Simulation summary

WC run on GeBiSbTe₄, isolated sheet, in-plane strain: +1%, biaxial (remark: doubtful) finished: electron affinity = 4.44 eV
BLYP run on TaMoN2 (space group P-3m1) finished: formation energy = -0.58 eV per atom
SevenNet-l3i5 (machine-learned potential) run on SrMg (space group Pm3̄m, #221) finished: volume = 36.8 Å³ per atom
optB88-vdW run on HfSnS₃Se (space group P3m1, #156), +2.4% strain applied along the [11̄00] axis finished: electron effective mass = 0.48 electron masses
HSE06@PBE run on W₃MoTe₈ (space group P6̄m2, #187), biaxial ε∥ = -3%, (0001) plane finished: calculated smallest direct gap = 1.508 eV
r²SCAN run on Cd₃B₂Ge₃C₂ (space group P6̄m2, #187), at a pressure of 4.5 GPa finished: change in volume = -4.236 %
SevenNet-l3i5 (machine-learned potential) run on BaCaRu₂O₆ (space group P4/mmm, #123) finished: volume = 12.7 Å³ per atom
PET-MAD-S 1.6 (machine-learned potential) run on In3AsSb2 (space group Imm2) finished: elastic Debye temperature = 203.2 K
SevenNet-0 (machine-learned potential) run on Ga₂AlP₂Sb (space group P3m1, #156) finished: lowest optical phonon at the zone centre (negative if imaginary) = 53.05 cm⁻¹
HSE06 run on SnZnSeTe (space group P3m1) finished: calculated smallest direct gap = 1.742 eV
PBE+D3(BJ) run on Re₂S₃Te (space group P3m1, #156), lattice parameters set to Nb₂S₃Te values finished: density of states within about 0.2 eV of the Fermi level = 0.872 states/eV per atom
HSE06 run on GeO₂ (space group P6₂22, #180), lattice parameters set to TiO₂ values finished: calculated band gap = 3.23 eV; vs expt.: unstrained GeO2 (rutile, P42/mnm): band gap 4.6 eV
r²SCAN run on Ti₉Nb (space group P6̄m2, #187), -1.5% strain applied along the [0001] axis finished: volume = 17.3 Å³ per atom
PBE run on RhCu (space group Pmma, #51), +1.2% strain applied along the [010] axis finished: volume = 13.3 Å³ per atom
r2SCAN+D3(BJ) run on Mg₅Se₄Te (space group Imm2, #44) (remark: doubtful: it includes the strain energy of another functional's geometry) finished: formation energy = -1.37 eV per atom
PBEsol run on YBO3 (space group Pm-3m) finished: formation energy = -2.47 eV per atom